The band of the umbrella of CH3 bonded to Si (2 modes per cell) at the reacting site after the step N-H* + SiMe3Cl → N-SiMe2Cl* + CH4 on β-Si3N4(0001) surface terminated with 6.0 NH2 and 6.0 NH per nm² (slab model with a cell area of 1.5 nm²) was studied in rev-vdW-DF2 (remark: such values missed their lab check in r2SCAN+rVV10; the product may have lower forms), where its harmonic wavenumber (intensity-weighted mean) equals 1235 cm-1.